[MS2] orthorhombic InI [#63]: calculated band gap = 0.9 eV